Computed values

DFT-PBEsol predicts that MnPt6Ni [P4/mmm] has a shear modulus (VRH average) of 102.3 GPa, a Hill Young's modulus E_H of 271.0 GPa, a C11 of 357.5 GPa, a C12 of 212.9 GPa, a C13 of 204.7 GPa and a C33 of 352.4 GPa. mBEEF gives MgNi2Al [P4/mmm] an atomic volume of 12.6 Å³/atom. DFT-r2SCAN gives BaRhBiO6 [P-31c] an atomic volume of 16.2 Å³/atom. DFT-HSE06 gives ScGe3 [Cmcm] (remark: doubtful: the k-mesh, or the interpolation on it, may be too coarse) an electronic density of states near the Fermi level (within about 0.2 eV) of 0.278 states/eV per atom. rev-vdW-DF2 predicts that ZrPt2Se6 [P-31m] has an enthalpy of formation of -0.60 eV atom⁻¹. HSE12 gives AlB3As4 [R3m] (uniaxial [1-100] strain of +2%) a calculated energy gap of 0.90 eV. DFT-HSE06 predicts that HgMg4S5 [I-4] (uniaxial [110] strain of +3%) has an average electron effective mass of 0.28 m_0. EAM (force field) predicts that Pd3CoPtNi7 [Pmm2] (remark: without LO-TO splitting) has a highest-frequency Γ mode without LO–TO splitting of 273 1/cm. optB88-vdW predicts that RuP [Pnma] (at 4 GPa) has an electronic density of states near the Fermi level (within about 0.2 eV) of 0.543 states/eV per atom. r2SCANh predicts that C12H14N4O2 [P21/c] (at 1.5 GPa) has a calculated smallest direct gap of 4.105 eV. MACE-MPA-0 (machine-learned potential) gives Ca2MgAg4Al3 [P-4m2] (remark: without LO-TO splitting) a highest-frequency Γ mode without LO–TO splitting of 268 1/cm. HSE12 gives CoLi7 [Fm-3m] (remark: not the ground state) a calculated energy gap of 0.00 eV. RPA@r2SCAN gives Al2B2P3As [P3m1] an enthalpy of formation of -0.27 eV atom⁻¹. PET-OMat-S (machine-learned potential) predicts that Hf5Ag3 [P4/mmm] (remark: without LO-TO splitting) has a highest-frequency Γ mode without LO–TO splitting of 155 1/cm. DFT-PBEsol predicts that CsCuSe [Cmcm] has a bulk modulus B of 16 GPa. PET-OMat-S (machine-learned potential) gives Si3Ge4 [C2/m] an atomic volume of 22.2 Å³/atom. rVV10 gives C8H6CrSe4 [P-1] (remark: without LO-TO splitting) a highest-frequency Γ mode without LO–TO splitting of 3161 1/cm. BEEF-vdW predicts that RuIrCu3Al5 [Cm] has a calculated energy gap of 0.00 eV. DFT-PBEsol gives NdAgSeTe [R-3m] a maximum local spin moment of 2.951 μ_B. SG4 predicts that Zr4C2SO [R-3m] has an electronic density of states near the Fermi level (within about 0.2 eV) of 0.266 states/eV per atom. SevenNet-0 (machine-learned potential) gives Cs2NaNbOF5 [I4mm] (uniaxial [110] strain of -0.5%) an atomic volume of 18.1 Å³/atom. PET-OMat-S (machine-learned potential) gives Ag5Zn3 [Amm2] a lowest optical phonon frequency at Γ (imaginary shown as negative) of 67.32 1/cm. DFT-HSE06 gives Ca2Al2SiGeO8F2 [C2] a Debye temperature derived from elastic moduli of 663.5 K. DFT-r2SCAN gives Mg4N2Se [Cmcm] a m_h* (harmonic average over directions) of 0.561 m_0.